DFT-PBE predicts that ScIn3O6 in R32 (R32 order with 50% unlike pairs) has an electron effective mass of 0.24 electron masses.